According to r²SCAN, H_O in low-density a-InGaZnO$_4$ (5.53 g/cm³) (charge: -1, H–Ga bond: 1.69 Å, H–In bond: 1.99 Å, nearest O to H: 2.45 Å) (remark: a learned potential made the glass; this method's wavenumbers just missed their lab check) has a highest hydrogen mode frequency, harmonic of 1445 1/cm and a net charge on H by Bader partitioning of -0.50 e.